Simulation summary

Within HSE06 hybrid DFT, Sr on the La site (site 2 of 2) in triclinic La$_2$W$_2$O$_9$ (1 in 4) is found to have a computed largest energy gap near the Fermi level of 2.352 eV, a computed energy gap between occupied and unoccupied states of 2.285 eV, a net spin magnetization integrated over the cell of 1 Bohr magnetons and a max. atomic spin moment m$_s$ of 0.597 Bohr magnetons.
Mn on the Cu site in Cu$_6$SnWSe$_8$ (copper tin tungsten selenide) [F-43m] (1 in 24) was studied in HSE06 hybrid DFT (remark: doubtful), where its computed largest energy gap near the Fermi level equals 0.828 eV and its computed energy gap between occupied and unoccupied states equals 0.828 eV.
Within DD-r2SCANH, ordered K$_{0.5}$Li$_{0.5}$Br [Cmcm] is found to have a computed largest energy gap near the Fermi level of 7.422 eV and a computed energy gap between occupied and unoccupied states of 7.422 eV.
Within HSE06 hybrid DFT, In substituting for Ir in Ca4IrO6 [R-3c] (1 in 4) is found to have a computed largest energy gap near the Fermi level of 2.016 eV, a computed energy gap between occupied and unoccupied states of 0.305 eV, a net spin magnetization integrated over the cell of 4 Bohr magnetons and a max. atomic spin moment m$_s$ of 1.136 Bohr magnetons.
Within r2SCAN+rVV10, P on the S site in CuBSSe [I2$_1$2$_1$2$_1$] (1 in 8) is found to have a computed largest energy gap near the Fermi level of 1.462 eV and a computed energy gap between occupied and unoccupied states of 0.057 eV.
A neutral Pb vacancy defect (site 2 of 8) in ordered PbS$_{0.625}$Se$_{0.375}$ [Pmm2] (32-atom cell) was studied in GGA-PBEsol, where its computed largest energy gap near the Fermi level equals 0.273 eV and its computed energy gap between occupied and unoccupied states equals 0.000 eV.
ordered Cd$_{0.875}$Zn$_{0.125}$Te [P3m1] was studied in HSE06 hybrid DFT, where its computed largest energy gap near the Fermi level equals 1.530 eV and its computed energy gap between occupied and unoccupied states equals 1.530 eV.
Within HISS+SOC, a neutral S vacancy defect (site 3 of 7) in Cd$_7$HgS$_7$Se [R3m] (48-atom cell) is found to have a computed largest energy gap near the Fermi level of 1.504 eV and a computed energy gap between occupied and unoccupied states of 1.504 eV.